{"compound": "AlNaSiSe₄", "space_group": "I4̄, no. 82", "system": "lattice fixed to that of NaAlSiS₄", "method": "r2SCAN", "remark": "doubtful", "hole effective mass (harmonic mean over directions) [m_0]": 1.193}
{"compound": "Au₂V", "space_group": "Cmcm, no. 63", "system": "ε_[100] = -1.5%, uniaxial", "method": "HSE06", "remark": "doubtful", "net magnetic moment μ [μB/atom]": 0.00}
{"compound": "Cu₂PdSi", "space_group": "Amm2, no. 38", "method": "PET-OMat-S (machine-learned potential)", "remark": "without LO-TO splitting", "highest-frequency Γ mode without LO–TO splitting [1/cm]": 334}
{"compound": "Cu₄CdCaO₆", "space_group": "P2₁/m, no. 11", "method": "PBEsol", "remark": "doubtful: the k-mesh, or the interpolation on it, may be too coarse", "bulk elastic modulus [GPa]": 79}
{"compound": "ordered Cd₀.₅Zn₀.₅S", "space_group": "Pna2₁, no. 33", "method": "HSE06", "lattice parameter along the a axis [Å]": 6.902, "b-axis lattice constant [Å]": 8.019, "c-axis lattice parameter [Å]": 6.526, "mass density [g/cm^3]": 4.449, "average nearest-neighbor distance [Å]": 2.398}
{"compound": "Zn₂CuMgSe₄", "space_group": "I4̄2m, no. 121", "system": "ε_[100] = +2%, uniaxial", "method": "AM05", "remark": "doubtful: the average over energy may be far from the value at the Fermi level itself, and can even change the other way", "DOS near E_F (about ±0.2 eV) [states/eV per atom]": 0.640}
{"compound": "ζ′-SnAu₅", "system": "biaxial ε_∥ = +3%, (0001) plane", "method": "r2SCAN", "average in-plane stress (σ_xx + σ_yy)/2 (tensile > 0) [GPa]": 3.031}
{"compound": "WO3", "space_group": "R-3c", "method": "r2SCAN", "stiffness matrix element C44 [GPa]": 56.66, "Poisson's ratio (Hill)": 0.033, "longitudinal wave speed c_L in a polycrystal [km s⁻¹]": 4.473, "speed of sound (shear waves, polycrystal) [km s⁻¹]": 3.109, "θ_D from elastic constants [K]": 426.3, "lab value": "WO3 (phase not stated): Debye temperature 380 K (1 to 55 K, calorimetric, heat capacity)"}
{"compound": "Ga₅N₃P₂", "space_group": "R3m, no. 160", "system": "+3% (0001) biaxial strain, out-of-plane dimension fixed", "method": "PBEsol", "DOS near E_F (about ±0.2 eV) [states/eV per atom]": 0.050, "strain energy per atom [meV atom⁻¹]": 21.21, "average in-plane stress (σ_xx + σ_yy)/2 (tensile > 0) [GPa]": 7.361}
{"compound": "GaInS₂Se", "space_group": "Cmc2₁, no. 36", "method": "MACE-MPA-0+D3(BJ) (machine-learned potential)", "G_VRH [GPa]": 21.36, "Hill-averaged Young's modulus [GPa]": 54.54, "Poisson's ratio (Hill)": 0.277}
{"compound": "MnMg₆O₈", "space_group": "Fm3̄m, no. 225", "system": "ε_[001] = -0.5%, uniaxial", "method": "PBE0-1/3", "maximum atom-resolved spin moment [Bohr magnetons]": 3.040}
{"compound": "BeCu2GeS4", "space_group": "Aem2", "method": "r2SCAN", "ΔH_f [eV per atom]": -0.62}
{"compound": "ZnAg₂O₄", "space_group": "Fd3̄m, no. 227", "method": "HSE06", "remark": "doubtful: a missing or small moment may come from starting with too little spin, or none", "calculated E_gap [eV]": 0.00}
{"compound": "Zn₄Cd₂S₅Te", "space_group": "P3, no. 143", "system": "biaxial ε_∥ = -1.5%, (0001) plane", "method": "PBEsol", "calculated E_g (direct) [eV]": 1.497}
{"compound": "InScY₆N₈", "space_group": "C2/m, no. 12", "system": "biaxial ε_∥ = -1%, (001) plane", "method": "r2SCAN", "lattice parameter along the a axis [Å]": 22.02, "b-axis lattice constant [Å]": 3.382, "c-axis lattice parameter [Å]": 5.960, "mass density [g/cm^3]": 6.052, "average nearest-neighbor distance [Å]": 2.375, "shortest Sc–X distance (X in the first shell) [Å]": 2.314}
{"compound": "Cr₆Zr₇", "space_group": "R3̄m, no. 166", "method": "MACE-MPA-0 (machine-learned potential)", "G_VRH [GPa]": 27.83, "Hill-averaged Young's modulus [GPa]": 76.91, "stiffness matrix element C11 [GPa]": 155.7, "stiffness matrix element C12 [GPa]": 112.8, "stiffness matrix element C13 [GPa]": 73.72, "stiffness matrix element C33 [GPa]": 149.2}